Task: estimate the r2SCAN result for Nd2O4Zn (I-4m2).
Answer: formation energy from the elements -2.98 eV atom⁻¹

Q: What does PBEsol give for CoLi5Ni2Si4 (P-3m1)?
A: The mass density is 3.94 g/cm^3 and the electronic DOS g(EF) is 0.29 per eV per atom.

Task: estimate the r2SCAN result for Ba2CrO6Ru (P-6m2).
Answer: net magnetic moment μ 0.00 μ_B/atom

Q: What does HSE06 give for RbPdF3 (R-3m)?
A: The site magnetic moment (max.) is 1.43 Bohr magnetons and the Js is 0.13 T.

Q: What does r2SCAN+D4 give for (C4H4N2)(C2I2) (P-1)?
A: The theoretical energy band gap is 2.53 eV.

Q: What does r2SCAN give for Cs2KBi (F-43m)?
A: The formation energy from the elements is -0.51 eV atom⁻¹.

Q: What does r2SCAN give for AgRb2Se4Ta (C2)?
A: The formation energy from the elements is -1.09 eV atom⁻¹.

Task: estimate the r2SCAN+D4 result for AsAuF8 (P-1).
Answer: mass density 5.00 g/cm^3

Task: estimate the PBE result for ZrReP (Pnma).
Answer: formation energy from the elements -0.84 eV atom⁻¹

Task: estimate the r2SCAN result for NaLi7 (Fm-3m).
Answer: cell volume per atom 23.1 Å³ per atom

Q: What does r2SCAN give for NiP2Rb2 (Pnma)?
A: The formation energy from the elements is -0.47 eV atom⁻¹.

Q: What does r2SCAN give for Ti4Nb2HgSn (Pmmm)?
A: The net magnetic moment μ is 0.00 μ_B/atom.

Q: What does r2SCAN+D4 give for Bi2Cu3Te3I3 (P31m)?
A: The mass density is 6.46 g/cm^3 and the signed distance to the hull of all other phases (positive above) is 99 meV per atom.

Q: What does HSE06+D3 give for I6Mg2Pb (P-3m1)?
A: The cell volume per atom is 34.6 Å³ per atom.

Q: What does PBE give for LuRu2Ta (Fm-3m)?
A: The mass density is 13.64 g/cm^3, the signed distance to the hull of all other phases (positive above) is -117 meV per atom, the crystal binding energy relative to isolated atoms is 6.91 eV atom⁻¹ and the electronic DOS g(EF) is 0.13 per eV per atom.

Q: What does r2SCAN+rVV10 give for CrCs2PS5 (P2_1)?
A: The mass density is 3.14 g/cm^3, the signed distance to the hull of all other phases (positive above) is 150 meV per atom and the crystal binding energy relative to isolated atoms is 3.63 eV atom⁻¹.